Crystal & Space group & Theory & Unit cell dimension a [Å] & b-axis lattice constant [Å] & Unit cell dimension c [Å] \\
\hline
Si$_{4}$CGe$_{3}$ & #38 & DFT (PBEsol) & 3.714 & 7.473 & 10.53 \\